DFT results

Task: estimate the HSE06 result for Mg on Al's site next to Sc on Al's site in wurtzite AlN (P63mc) (charge 0, spin 1/2, about Cs symmetry, nucleus: N with 4 Al at 1.89 Å, 2.9 Å from the atom with the most spin, mean of 2 alike).
Answer: principal ¹⁴N hyperfine value (smallest in size) -0.45 MHz, principal ¹⁴N hyperfine value (middle in size) -0.48 MHz, principal ¹⁴N hyperfine value (largest in size) 8.87 MHz and core-polarization part of the isotropic ¹⁴N hyperfine coupling -2.99 MHz

Q: What does HSE06 give for a nearest-neighbor F_N–Al_Ga pair in hexagonal GaN (charge +1, spin 1/2, about Cs symmetry, nucleus: N with 4 Ga at 1.91 to 1.97 Å, 3.75 Å from the atom with the most spin, mean of 2 alike) (remark: this charge is never the stable one)?
A: The principal ¹⁴N hyperfine value (smallest in size) is 9.63 MHz, the principal ¹⁴N hyperfine value (middle in size) is 9.70 MHz, the principal ¹⁴N hyperfine value (largest in size) is 13.1 MHz and the core-polarization part of the isotropic ¹⁴N hyperfine coupling is -0.88 MHz.